ordered Ge0.4Si0.6 [R3m]
functional: DFT-LDA
electron effective mass m*: 0.29 mₑ